Calculated properties

Within LDA, SrHfMn₂Ga₁₀ (Pmmm) is found to have a density of 7.752 g/cm³, a mean distance to the nearest neighbour of 2.541 Å, a lattice constant a of 4.131 Å, a lattice constant b of 6.713 Å, a lattice constant c of 8.289 Å and a mean distance from the Mn site to its 8 nearest neighbours of 2.428 Å.
TiTaAl₆ (C2/m) was studied in r2SCAN, where its density equals 5.191 g/cm³, its mean distance to the nearest neighbour equals 2.698 Å, its lattice constant a equals 9.369 Å, its lattice constant b equals 3.823 Å, its lattice constant c equals 7.647 Å and its β of the conventional cell equals 114.1 °.